Simulation summary

According to HSE06 on r2SCAN geometries, an O atom (bonded to 3 Ga; 2.72 Å from the defect) at interstitial H (charge -1; as a hydroxyl; nearest metals Ga at 2.4 Å, Ga at 2.7 Å, In at 2.7 Å, Ga at 2.9 Å and Ga at 3.6 Å) in amorphous ternary oxide containing indium and gallium in a mole ratio of 1 to 5 (remark: such values missed their lab check; a learned potential made the glass; metals trap two of the electrons, and in HSE06 such forms are almost never as stable as charge +1; includes a lasting rearrangement of the glass) has an electric quadrupole coupling constant C_Q of the O-17 nucleus of 6.05 MHz.
According to ωB97M-V//ωB97X-D3(BJ), the gas-phase dissociative electron attachment e⁻ + V(NMe2)4 → V(NMe2)3 + NMe2⁻ (remark: not checked against measurements) has a 0 K thermochemical limit for the reaction of 2.42 eV.
According to rev-vdW-DF2, HCl on Mo(110) with 5.3 preadsorbed Cl atoms per nm² (1.12 nm² of surface per periodic cell) (remark: an adsorbed state may be short-lived) has a shortest Cl–Mo bond length between adsorbate and surface of 2.63 Å and a chlorine–hydrogen bond length in the adsorbate of 1.37 Å.
According to transition-state theory on HSE06-D3(BJ)//r2SCAN+rVV10, the reaction [C2H5O]* + Ru(tmm)(CO)3 → [C2H5O]Ru(tmm)(CO)2* + CO (Ru(tmm)(CO)3 = tricarbonyl(trimethylenemethane)ruthenium) at a full inhibitor layer of ethanol (bound by EtOH + OH* → C2H5O* + H2O; 5.6 per nm²), less one molecule per cell, on Cu₂O(100) slab with 5.6 bridge-bonded OH per nm² (native Cu oxide model) (supercell area 1.43 nm², p_gas = 10 Pa) (remark: not checked against measurements; a higher saddle may lie on the way; a surface atom is drawn up, over an unknown barrier; an unconfirmed saddle; with estimated vibrations) has a log10 of the net turnover frequency in s⁻¹ at 150 °C, neglecting competing reactions of -35.4, a log10 of the net turnover frequency in s⁻¹ at 250 °C, neglecting competing reactions of -28.9 and a log10 of the net turnover frequency in s⁻¹ at 350 °C, neglecting competing reactions of -24.5.
At the r2SCAN+rVV10 level, the reaction O-H* + Ru(EtCp)(dmpd) → O-Ru(dmpd)* + EtCpH (Ru(EtCp)(dmpd) = (2,4-dimethylpentadienyl)(ethylcyclopentadienyl)ruthenium) on non-crystalline Al₂O₃ with 7.2 surface OH groups per square nanometer (cell footprint 1.11 nm²) (remark: one patch of a glass that a learned potential made; the slab has a lower form) shows a length of the new Ru-O bond in the product of 1.86 Å.
According to B3LYP-D4/C-PCM, the second intermediate in the aqueous cleavage of the Ga-O bond of [Ga(OH)3-OSi(OH)3]⁻ (a cluster model of a silicate of Ga) by HF (3 further explicit waters, etchant at 1 mol/L, a path on which the metal first binds the new group; at this point: with the bond whole and a new group other than water on the metal) has a length of the Ga–O bond to the leaving group of 2.280 Å, an interatomic distance between Ga and F in the new bond of 1.895 Å and an entering group–reaction centre–leaving group bond angle of 180 degrees.
According to ωB97M-V//ωB97X-D3(BJ), gas-phase fragmentation of the FeCl₂(CO)⁻ anion to Cl⁻ and neutral FeCl(CO) (remark: not checked against measurements) has a 0 K dissociation energy of 2.40 eV.
At the r2SCAN-D4//ωB97X-D3(BJ) level, the gas-phase dissociative electron attachment e⁻ + Ru(C4H6)(CO)2 → Ru(CO)2⁻ + 1,3-C4H6 (ligand: butadiene) (remark: not checked against measurements) shows a 0 K thermochemical limit for the reaction of 1.28 eV.
At the DD-r2SCAN level, B on the N site in BN (boron nitride) [F-43m] (lowest-energy structure taken separately for each charge) (remark: not checked against measurements) shows an algebraically smallest eigenvalue of P_ij, the elastic dipole tensor, in the -1 charge state with E_F at the valence-band edge (positive if the crystal expands) of 7.7 eV, a P_2 (principal elastic dipole components ordered P_1 ≤ P_2 ≤ P_3, positive = expansive), q = -1, E_F = E_VBM of 14.9 eV and a largest elastic dipole eigenvalue at charge -1, Fermi energy at the valence-band maximum (positive if the lattice expands) of 14.9 eV.
According to HSE, an O vacancy with added H near the interface of amorphous SiO2 on amorphous InGaZnO4 (5.6 Å into the amorphous SiO2 from interface 1) (remark: one site in one model; a metastable level; the passivant doesn't stay bonded at the defect; its depth differs with its charge; this method missed its lab check) has a thermodynamic transition level ε(+2/+1) relative to the valence band maximum of amorphous InGaZnO₄ of 1.06 eV.
At the r2SCAN+rVV10 level, polar orthorhombic (Pca21) Hf0.5Zr0.5O2 with Y on 6.25% of the cation sites and compensating vacancies on 1.56% of the O sites ((111) film at +3% biaxial strain, one quasi-random Hf15Zr15Y2O63 cell) shows a mass per unit volume of 7.767 g/cm^3 and an effective polar phonon frequency of 255 cm^-1.
According to r2SCAN+rVV10, wz-GaN with a cation-site Y concentration of 8.33% (fully relaxed Ga₄₄Y₄N₄₈ supercell, one special quasi-random structure) (remark: not checked against measurements) has an a lattice parameter of 3.232 Å and a c-axis lattice constant of 5.210 Å.
At the rev-vdW-DF2 in Quantum ESPRESSO on VASP's geometries level, an antiparallel bilayer of MoSe2 in AbA BaB stacking (stacking written from the bottom layer up, anion sites capitalized) (remark: not checked against measurements) shows a potential step (top vacuum minus bottom vacuum) of 0.0 mV.
At the r2SCAN+rVV10 level, initially bare Ir(111), after adsorbing 1.3 N per nm² (0.76 nm² cell) (remark: this method missed its lab check on level shifts) shows a Φ of 5.67 eV and a Δφ vs. the unmodified surface of 0.02 eV.
At the HSE06 on r2SCAN+rVV10 geometries level, Hf₀.₅Zr₀.₅O₂ in the tetragonal P42/nmc phase with 12.5% lanthanum and 12.5% tantalum substitution on the cation sublattice (fully relaxed Hf₁₂Zr₁₂La₄Ta₄O₆₄ supercell, one special quasi-random structure) (remark: not checked against measurements; the polar phase is strongly distorted; the tetragonal cell is distorted, and is tetragonal only on average) shows a HOMO energy relative to the polar Pca2_1 phase, anion-aligned of 0.03 eV and a CBM relative to the polar Pca21 phase's CBM, anion-aligned of -0.01 eV.
At the transition-state theory on r2SCAN+rVV10 level, MoCl5 adsorbed on a full inhibitor layer of acetylacetone (enol) (bound by Hacac + OH* → C5H7O2* + H2O; 3.3 per nm²), less one molecule per cell, on non-crystalline HfO₂ with 6.7 surface OH groups per square nanometer (supercell area 1.19 nm², p_gas = 10 Pa) (remark: not checked against measurements; one patch of a glass that a learned potential made; with estimated vibrations) shows a log10 θ_eq of the intact molecule at 400 °C, neglecting reactions of -7.4.
According to RPBE//rev-vdW-DF2, the reaction Ni(acac)2(g) + 2 SiH3Cl(g) → NiSi2(s) + 2 CH3C(O)CHCCH2(g) + H2(g) + 2 HCl(g) + 2 H2O(g) (acac: acetylacetonate) (remark: this method missed its lab check, putting depositions too far uphill) has an E_elec(products) − E_elec(reactants) of 3.07 eV, a thermodynamic driving force as ΔG of reaction at 200 °C, each gas at 1 bar of -0.08 eV, a thermodynamic driving force as ΔG of reaction at 300 °C, each gas at 1 bar of -0.70 eV and a thermodynamic driving force as ΔG of reaction at 400 °C, each gas at 1 bar of -1.32 eV.
According to r2SCAN+rVV10, the reaction C=C + H2O → C(OH)-CH of one molecule with one C=C bond in hydrogenated amorphous carbon (a-C:H) with 36% H (modelled as C96H54) (at one 1.37 Å bond picked for a low product, with the attacked C bonded to 1 H and 2 C, and the double bond's other C to 3 C at angles of 108° and 127° to the bond, with the molecule beside it, before it reacts) (remark: the glass is a bond-switching model) has a distance from the attacked C to the double bond's other C of 1.37 Å, an interatomic distance from the attacked C center to the O of the reacting molecule of 3.76 Å, an interatomic distance between the reacting molecule's O and the migrating H of 0.97 Å and a distance from the double bond's other C to the transferred H of 5.52 Å.
According to HSE06 + Boltzmann transport with a constant mean free path, LuOsB₂ [Pnma] (at the r2SCAN equilibrium geometry, lattice constants ordered b < a < c) (remark: the same calculation in r2SCAN missed its lab check; a component's sign depends on the scattering that is assumed) has a low-field ordinary Hall constant at 295 K for a field applied along the a direction (positive if hole-like) of -21.5 ×10⁻¹⁰ m³/C, a 295 K ordinary Hall coeff. (low field, B along b, − for electrons, + for holes) of 16.2 ×10⁻¹⁰ m³/C, a low-field ordinary Hall coefficient R_H at 295 K for B ∥ c of 7.76 ×10⁻¹⁰ m³/C and a direction-averaged ordinary low-field Hall coefficient R_H at 295 K (negative for electrons) of 0.832 ×10⁻¹⁰ m³/C.
At the r2SCAN on r2SCAN+rVV10 geometries level, an Al atom (bonded to 3 C) of gaseous triisobutylaluminium (Al(iBu)3) (free molecule) shows an atoms-in-molecules (AIM) charge on Al in the ground state of 2.22 e and a Bader atomic charge q(Al) in the core-hole final state, hole charge counted of 2.20 e.
According to optB88-vdW//rev-vdW-DF2, CoCl on Si-terminated CoSi₂(111) with 8.1 Cl atoms per nm² preadsorbed (1.12 nm² of surface per periodic cell) (remark: the same calculation in rev-vdW-DF2 missed its lab check on clean surfaces; the layer rearranges into a higher form than its reference, and a lower one may exist) has a ΔE_f (vs. Co(s), HCl(g), H₂(g)) of 1.25 eV and a shift in adsorption energy vs. the clean surface (positive if weaker) of 2.43 eV.
At the ωB97X-D3(BJ) level, the gas-phase protolysis Pt(MeCp)(CH3)3 + CH3CH(CH3)OH → Pt(CH3CH(CH3)O)(MeCp)(CH3)2 + CH4 shows a bond length r(Pt–C) (reactant 1, reacting bond) of 2.05 Å, a BO_Mayer(Pt–C) of the reacting bond in reactant 1 of 0.95, a q_Hirshfeld(Pt) in the first reactant of 0.49 e, a length of the reacting H–O bond in the second reactant of 0.96 Å and a Mayer bond order (MBO) of the reactive H–O bond in the second reactant of 0.98.
At the r2SCAN+rVV10 level, polar orthorhombic (Pca21) HfO2 with Sn on 18.8% of the cation sites (stress-free, one quasi-random Hf26Sn6O64 cell) (remark: not checked against measurements) shows a direction-averaged optical permittivity of 4.70.
According to RPBE//rev-vdW-DF2, the reaction cyclo[C(O)CCHCHCHCHCHCH]* + O* → cyclo[C(O)CCCHCHCHCHCH]* + OH* on Cu(111) has an activation energy E_a (reference: reactants adsorbed separately) of 1.16 eV.
At the r2SCAN+rVV10//rev-vdW-DF2 level, N/Ti-terminated TiN(100) with adsorbed Ti(C₆H₆)₂ (remark: the same calculation in rev-vdW-DF2 missed its lab check on binding energies) shows a free energy of adsorption with harmonic vibrational contributions at 200 °C and 10 Pa of 0.14 eV, a free energy of adsorption with harmonic vibrational contributions at 300 °C and 10 Pa of 0.40 eV and a free energy of adsorption with harmonic vibrational contributions at 400 °C and 10 Pa of 0.65 eV.
According to r2SCAN + defect scattering theory, off-center substitutional H at the Rh site in Rh (rhodium metal) [Fm-3m] has a residual resistivity per atomic percent in the dilute limit of 3.35 μΩ cm per at.%.
According to r²SCAN, As-for-Si substitution at the (011) twin interface in TiSi₂ with the C54 structure (boundary solute density of one atom per 1.13 nm², a, b and c assigned from shortest to longest axis) (remark: not checked against measurements) has an energy change on moving the solute from a substitutional site in bulk TiSi₂ to the most stable segregation site of -0.01 eV.
According to r²SCAN, an In atom (bonded to 5 O; 3.46 Å from the defect) at interstitial H (charge -1; as H on metal; nearest metals Zn at 1.7 Å, In at 1.9 Å, In at 2.9 Å, Zn at 3.1 Å and In at 3.5 Å) in amorphous InGaZnO_x (In/Ga/Zn molar ratio 5/1/3) (remark: such values missed their lab check, which had only other elements; a learned potential made the glass; usually not the lowest form at this charge; includes a lasting rearrangement of the glass) has a C_Q (e²qQ/h) of ¹¹⁵In of -194 MHz and an EFG asymmetry parameter η of 0.20.
At the HSE06 + Boltzmann transport with a constant mean free path level, Sr₄In₂N [I4₁/amd] (cell and coordinates from the r²SCAN meta-GGA) (remark: not checked against measurements) shows a transverse ordinary magnetoresistance Δρ/ρ_0 (three-axis mean, B × mean free path = 100 T·nm) of 2.9 %, a transverse ordinary magnetoresistance Δρ/ρ_0 (three-axis mean, B × mean free path = 1000 T·nm) of 72 %, a longitudinal orbital MR (three-axis average, field × mean free path = 100 T nm) of 0.58 % and a longitudinal orbital MR (three-axis average, field × mean free path = 1000 T nm) of 4.2 %.
According to TASK, an O vacancy near the interface of amorphous HfO₂ on one-layer WSe₂ (3-coordinated site (all Hf) in amorphous HfO₂, 4.2 Å away from interface 2) (remark: one site in one model; one charge is only metastable; a nearby site is lower; a lower state of another sort isn't counted; not converged with the cell's size; a lower structure may be missing; the same calculation in HSE06 missed its lab check) has a (+2/0) charge transition level above the VBM of monolayer WSe₂ of 1.52 eV.
According to LAK on r2SCAN geometries, a Ga atom (bonded to 4 O; 3.12 Å from the defect) at an O vacancy holding two H (charge 0; as two H on metals; the missing O was bonded to 3 In; nearest metals In at 1.7 Å, In at 2.3 Å, In at 2.3 Å, In at 3.1 Å and In at 3.6 Å) in amorphous In-Ga-Zn oxide (In:Ga:Zn = 10:1:1) (remark: such values missed their lab check; a learned potential made the glass; the sign means little, as η is near 1) has a gallium-71 quadrupolar coupling C_Q of -14.3 MHz.
At the GGA-PBEsol level, the Ruddlesden-Popper phase Sr₅Ti₄O₁₃ (stress-free, space group Ccc2, the ideal Ruddlesden-Popper cell's axes a ≤ b) shows a unit cell parameter a of 3.886 Å, a cell length b of 3.886 Å, a c lattice parameter of 35.825 Å and a formula unit volume V_fu of 270.47 Å^3.